the reaction Ru(dmbd)(CO)3* → Ru(CH3C(CH2)C(CH2)CH2)(CO)3* + H* on Ru(10-15) precovered with 5.9 O per nm² (1.69 nm² cell, dmbd: 2,3-dimethylbutadiene) was studied in rev-vdW-DF2 (remark: the barrier may be too high, as the path starts above the reactants' lowest state; the layer rearranges into a higher form than its reference, and a lower one may exist; the search may have missed a lower arrangement of the layer), where its C-H bond length in the transition state (breaking bond) equals 1.59 Å, its rigid-slab imaginary frequency at the first-order saddle point, given as a positive number equals 947 1/cm, its net atomic Bader charges summed over the adsorbate in the transition state equals -1.01 e and its zero-point energy correction to the forward activation energy equals -0.17 eV. Within rev-vdW-DF2, CH2CNCH2(ads) → CH2NCCH(ads) + H(ads) on Al/Cu-terminated η2-CuAl(001) in the b < c < a axis setting is found to have a C-H bond length in the transition state (breaking bond) of 1.48 Å, a rigid-slab imaginary frequency at the first-order saddle point, given as a positive number of 1106 1/cm, a net atomic Bader charges summed over the adsorbate in the transition state of -1.61 e and a zero-point energy correction to the forward activation energy of -0.23 eV. the reaction Rh(EtCp)(cod)* → Rh(cyclo[C(CHCH3)CHCHCHCH])(cod)* + H* on Rh(111) precovered with 10.2 H per nm² (1.57 nm² cell, cod: 1,5-cyclooctadiene) was studied in rev-vdW-DF2, where its C-H bond length in the transition state (breaking bond) equals 1.44 Å, its rigid-slab imaginary frequency at the first-order saddle point, given as a positive number equals 827 1/cm, its net atomic Bader charges summed over the adsorbate in the transition state equals 0.18 e and its zero-point energy correction to the forward activation energy equals -0.17 eV. the reaction Ni(acac)2* → Ni(CH3C(O)CHC(CH2)O)(acac)* + H* on Ni/Si-terminated NiSi(111) precovered with 3.9 I per nm² (1.54 nm² cell, acac: acetylacetonate) was studied in rev-vdW-DF2, where its C-H bond length in the transition state (breaking bond) equals 1.79 Å, its rigid-slab imaginary frequency at the first-order saddle point, given as a positive number equals 380 1/cm, its net atomic Bader charges summed over the adsorbate in the transition state equals -2.59 e and its zero-point energy correction to the forward activation energy equals -0.18 eV.